Computed values

According to optPBE-vdW, monoclinic TiAg₂Al₃ in Pm has an atomic volume of 16.9 A^3/atom.
At the SOGGA11 level, Hg3ZnTe4 in Amm2 (at 4 GPa) shows an atomic volume of 32.9 A^3/atom.
At the GGA-PBEsol level, orthorhombic ordered Hf₀.₅Ti₀.₅B₂ in Immm shows an atomic volume of 9.1 A^3/atom.
At the PET-MAD-S 1.6 (machine-learned potential) level, FrTlIBr in P2/m (remark: doubtful: it relaxed to a cell whose proportions differ from the given one's by over 8%) shows an atomic volume of 47.7 A^3/atom.
At the MACE-MPA-0 (machine-learned potential) level, hexagonal W₅TiN₆ in P6̄m2 shows an atomic volume of 9.8 A^3/atom.
At the r²SCAN level, cubic ZrFe₄Pd in F4̄3m shows an atomic volume of 13.9 A^3/atom.
According to GGA-PBEsol, tetragonal RuCu₃ in I4/mmm has an atomic volume of 12.0 A^3/atom.
At the mBEEF level, monoclinic NaAuS₃ in C2/c shows an atomic volume of 26.5 A^3/atom.
At the BEEF-vdW level, hexagonal VAuGa in P6̄2m (remark: not the ground state) shows an atomic volume of 16.8 A^3/atom.
According to GGA-PBEsol, trigonal Ca₂Ag₃ in P3̄m1 has an atomic volume of 25.4 A^3/atom.
At the HSE level, ilmenite CdSnO3 in R-3 (-1.5% uniaxial strain along [11-20]) shows an atomic volume of 12.9 A^3/atom.
According to rVV10, trigonal PtMo₂S₃Se₃ in P3m1 has an atomic volume of 20.4 A^3/atom.
According to PET-OMat-S (machine-learned potential), rhombohedral Pd₃In in R3̄m has an atomic volume of 16.4 A^3/atom.
At the r2SCAN+rVV10 level, rhombohedral Ba₃MoO₆ in R3̄ shows an atomic volume of 18.2 A^3/atom.
At the DFT-LDA level, orthorhombic Ca₃SiF₂ in Cmcm shows an atomic volume of 20.5 A^3/atom.
According to optB88-vdW, tetragonal ZrRu₄Zn₂Ge in P4/mmm has an atomic volume of 14.8 A^3/atom.